{"compound": "H-covered Ge(111)", "system": "reaction PH3(g) + H* → PH2* + H2(g) (exchange with a surface group; the two bonds swap partners) at a surface Ge atom, 1.25 nm² surface cell", "method": "RPBE//r²SCAN+rVV10", "remark": "not checked against measurements", "activation barrier (from the adsorbed state) [eV]": 2.00, "transition-state energy (relative to the separated reactants) [eV]": 2.13, "reverse barrier (from the adsorbed products) [eV]": 2.21, "overall barrier (largest rise from any state to a later one, desorption included) [eV]": 2.13}
{"compound": "pristine TiN (100) facet", "system": "C atom (bonded to 3 H and N; one of 8 alike) of intact adsorbed Zr(NMe2)4, coverage = 0.86/nm2", "method": "RPBE ΔSCF on r²SCAN+rVV10 geometries", "remark": "its lab check passed, but had no case like this; the hole is probably overscreened in this small cell", "core-level C 1s binding energy (from the Fermi level, calibrated to one measured line) [eV]": 286.54}
{"compound": "glassy InGaZnO4", "system": "Zn atom (bonded to 4 O; 3.24 Å from the defect) at interstitial H (charge -1; as H on metal; nearest metals Ga at 1.6 Å, In at 2.5 Å, In at 2.8 Å, In at 3.1 Å and Ga at 3.2 Å)", "method": "r²SCAN", "remark": "such values missed their lab check; a learned potential made the glass; usually not the lowest form at this charge; the sign means little, as η is near 1", "quadrupole coupling C_Q of ⁶⁷Zn [MHz]": -19.1, "field-gradient asymmetry η": 0.99}
{"compound": "CH3 adsorbed on the mixed aluminum/nickel-terminated (110) face of NiAl already covered with 6.4 CH species per square nanometer", "system": "surface cell area 0.94 nm²", "method": "rev-vdW-DF2", "remark": "this method missed its lab check on clean surfaces; the layer rearranges into a lower form than its reference", "adsorption energy (negative if bound) [eV]": -1.71, "change in adsorption energy from the clean surface (positive if weaker) [eV]": -0.03}
{"compound": "bare Co(0001)", "system": "Cl atom (bonded to Mo) of intact adsorbed MoCl5, coverage 1.19 per nm²", "method": "r²SCAN ΔSCF on r²SCAN+rVV10 geometries", "remark": "not checked against measurements; at best metastable, as a reacted form is lower; a charge-transfer final state, so the main line may lie higher", "core-level Cl 2p3/2 binding-energy shift (relative to Cl bonded to H in gaseous HCl, after adding the adsorbate-free surface's work function) [eV]": -4.81, "final-state (screening) part of the Cl 2p3/2 shift (relative to Cl bonded to H in gaseous HCl, after adding the adsorbate-free surface's work function) [eV]": -3.96}
{"compound": "CH3C(CH2)(CH3)N/Mo(111) adsorption system", "method": "rev-vdW-DF2", "shortest bond from adsorbate C to surface Mo [Å]": 2.25, "shortest bond from adsorbate N to surface Mo [Å]": 2.11, "longest C-C bond length within the adsorbate [Å]": 1.55, "C-N bond length within the adsorbate [Å]": 1.52}
{"compound": "gas-phase dissociative electron attachment e⁻ + ZnH(OSiMe3) → Zn(OSiMe3) + H⁻", "method": "r²SCAN-D4//ωB97X-D3(BJ)", "remark": "not checked against measurements", "thermochemical threshold energy at 0 K [eV]": 2.75}
{"compound": "the gas-phase abstraction Si2H6 + H → SiH3SiH2 + H2", "method": "ωB97X-D3(BJ)", "activation entropy at 298 K and 1 bar (from separated reactants, doublet path) [J/(mol K)]": -73.0, "zero-point contribution to the activation enthalpy (from separated reactants, doublet path) [kJ/mol]": -2.8}
{"compound": "the gas-phase dissociative ionization e⁻ + nPrNH2 → C2H5⁺ + CH2NH2 + 2 e⁻", "system": "parent molecule: propylamine", "method": "PBE0-D3(BJ)//ωB97X-D3(BJ)", "thermochemical threshold energy at 0 K [eV]": 11.44}
{"compound": "amorphous SiO2 surface at a coverage of 4.1 OH per nm²", "system": "C atom (in C7H6O; bonded to H, O and C, and to O of the surface) of reacted benzaldehyde (inserted into a surface Si-O bond), coverage = 0.69/nm2", "method": "r²SCAN on r²SCAN+rVV10 geometries", "remark": "one small patch, and a learned potential made the glass; the surface is metastable, as it has a lower form; other products may be lower", "Bader charge of C (ground state) [e]": 1.03, "Bader charge of C (with the core hole, counting its charge) [e]": -0.06, "adsorbate's gain of Bader electrons with the core hole (which overstates the charge transfer)": 0.62}
{"compound": "reaction Ir(cyclo[CCH2CH2CHCHCH2CH2CH])(EtCp)* → Ir(EtCp)* + cyclo[CCH2CH2CHCHCH2CH2CH]* on Ir(211)", "method": "rev-vdW-DF2", "remark": "this method missed its lab check; the barrier may be far too high, as the path may not begin at the reactant's lowest pose; only an estimate, as no saddle converged", "activation barrier from the adsorbed reactant [eV]": 2.16}
{"compound": "Zn+Hf co-substituted rocksalt AlN (cation-site fractions: 16.7% Zn, 16.7% Hf)", "system": "fully relaxed, single Al32Zn8Hf8N48 SQS", "method": "DFT-LDA", "remark": "not checked against measurements", "lattice constant a [Å]": 4.167}
{"compound": "wurtzite-structure AlN containing 8.33 at.% strontium and 8.33 at.% hafnium relative to total cations", "system": "unstressed single-domain crystal, disorder represented by a single Al40Sr4Hf4N48 quasirandom cell", "method": "GGA-PBEsol", "remark": "not checked against measurements", "elastic constant C11 [GPa]": 296, "elastic constant C12 [GPa]": 130, "elastic constant C13 [GPa]": 111, "elastic constant C33 [GPa]": 272, "elastic constant C44 [GPa]": 88}
{"compound": "the gas-phase ion-pair formation e⁻ + GaH3(OH2) → GaH2(OH2)⁺ + H⁻ + e⁻", "method": "CCSD(T)//ωB97X-D3(BJ)", "remark": "not checked against measurements", "thermochemical threshold energy at 0 K [eV]": 8.58}
{"compound": "AlN", "space_group": "P63mc", "system": "ordered alloy with Mg on 1 of 8 Al sites, wurtzite structure, neutral Al7MgN8 cell of symmetry P3m1, in shear on (10-10) along [-12-10], other stresses relaxed", "method": "r²SCAN", "true shear stress (at 21% shear strain) [GPa]": 14.9, "true shear stress (at 22.8% shear strain) [GPa]": 14.8, "true shear stress (at 24.5% shear strain) [GPa]": 14.1}
{"compound": "adsorbed layer of atomic bromine on MoSi2(110) (tetragonal phase, Mo/Si-terminated)", "system": "surface cell area 1.25 nm²", "method": "rev-vdW-DF2", "work function (0.8 per nm²) [eV]": 4.87, "mean Bader charge per adsorbate (0.8 per nm²) [e]": -0.51, "work function (3.2 per nm²) [eV]": 5.68, "mean Bader charge per adsorbate (3.2 per nm²) [e]": -0.44, "work function (5.6 per nm²) [eV]": 6.12, "mean Bader charge per adsorbate (5.6 per nm²) [e]": -0.41}